Calculated properties

We ran DFT (PBE) on Bi$_2$Pt (No. 157) and found that its D(E) averaged from about 0.2 eV below to about 0.2 eV above E$_F$ is 0.420 states/eV per atom and its relative energy vs. the Pa$\bar{3}$ polymorph is 10.61 meV atom⁻¹. We ran PBEsol+U on an atomically thin sheet of CrCoS$_2$I$_2$ and found that its net magnetization is 0.83 μB/atom. When HgMgS$_2$ (No. 115) (-1.2% (001) biaxial strain) is calculated with DFT (PBEsol) (remark: doubtful), the total (electronic + ionic) dielectric constant is 12.2. When In$_2$PAs (No. 160) is calculated with GFN1-xTB (tight binding) (remark: without LO-TO splitting), the highest-frequency Γ mode without LO–TO splitting is 340 cm-1.